First-principles data

InSn4Bi in C2/m by r²SCAN → unscreened plasma energy of free electrons 8.65 eV, least unscreened plasma energy over polarisations 7.43 eV, lowest plasmon 13.40 eV, plasmonic quality −ε1/ε2 at 633 nm 0.96, sunlight absorbed by an opaque piece 17 %, daylight through a 10 nm film 12 %
As2PSb in P4mm, tetragonal by r²SCAN → unscreened plasma energy of free electrons 2.86 eV, least unscreened plasma energy over polarisations 1.01 eV, lowest plasmon 18.14 eV, plasmonic quality −ε1/ε2 at 633 nm 0.58, sunlight absorbed by an opaque piece 24 %, daylight through a 10 nm film 14 %